Formula; Space group; Theory; Result; experiment
La2(SeO3)2(SeO4); C2/c; HSE06; theoretical least direct gap 5.35 eV; -
B12 Li5 Si2; Amm2, #38; HSE06; theoretical least direct gap 0.33 eV; -
K2SrBeI4Br2; Cmc21; HSE06; "theoretical least direct gap 5.07 eV; theoretical band gap with spin-orbit coupling 4.82 eV"; -
Ba3InP3; Cmce; HSE06; theoretical least direct gap 1.30 eV; -
AgCdSbSe4; I-4; r2SCAN+rVV10; theoretical least direct gap 0.87 eV; -
Bi1 Ga1 Mg2 O6; R3, #146; HSE06; "theoretical least direct gap 2.81 eV; theoretical band gap with spin-orbit coupling 2.73 eV"; -
alpha-NaAlO2; -; HSE06; theoretical least direct gap 6.90 eV; -
ilmenite-type CaSnO3; -; HSE06; "theoretical least direct gap 5.13 eV; density 5.14 g/cm³; energy above competing phases -10 meV/atom"; CaSnO3 (perovskite type, Pnma): density 5.572 g/cm³ (X-ray cell volume)
Ca1 O6 Ta2; P-31m, #162; HSE06; "theoretical least direct gap 5.87 eV; theoretical band gap with spin-orbit coupling 5.84 eV"; Ca1 O6 Ta2 (phase not stated): band gap 4.0 eV
As3 Ge1 In1 Zn1; C2221, #20; HSE06; theoretical least direct gap 0.74 eV; -
Ag1 Cs1 Sn1 Te3; C2/c, #15; HSE06; theoretical least direct gap 0.74 eV; -
scheelite-type HfGeO4; -; HSE06; "theoretical least direct gap 6.40 eV; theoretical band gap with spin-orbit coupling 6.22 eV; density 8.46 g/cm³; energy above competing phases -17 meV/atom"; -
CdAlBiTe; R3m; HSE06; theoretical least direct gap 0.65 eV; -
Hg2 K1 Mo2 Nb1 Se4 Te2; Cmcm, #63; HSE06; theoretical least direct gap 1.12 eV; -
B2P2H10; P1; HSE06; theoretical least direct gap 6.65 eV; -
Pb1 Se2 Sn1; P21/c, #14; HSE06; theoretical least direct gap 1.37 eV; -